DFT results

With r2SCAN with HSE06 band edges, we obtain for interstitial H in Ba3P6O6N8 in P-3 a transition level above valence band (+1/-1) of 2.72 eV and a transition level below conduction band (+1/-1) of 3.31 eV.

Calculations on a C atom occupying a N lattice site in tetragonal ZnAl2GeN4 in I-42m, No. 121 with DD-RSH-CAM yield a transition level above valence band (+3/+2) of 0.29 eV, a transition level below conduction band (+3/+2) of 4.59 eV, a transition level above valence band (+2/0) of 0.94 eV, a transition level below conduction band (+2/0) of 3.94 eV, a transition level above valence band (0/-1) of 2.31 eV and a transition level below conduction band (0/-1) of 2.57 eV.

With HSE, we obtain for a Hf–Al defect pair (Hf_{Ge}–Al_{Ge}) in hexagonal GeO2 (remark: the host may rearrange around Al_Ge–Hf_Ge(+1)) a transition level above valence band (+1/0) of 0.46 eV and a transition level below conduction band (+1/0) of 5.00 eV.

With DD-RSH-CAM, we obtain for Sb on Se's site in BaSe2 in C2/c (remark: further charges may be stable) a transition level above valence band (+1/-1) of 1.10 eV and a transition level below conduction band (+1/-1) of 0.89 eV.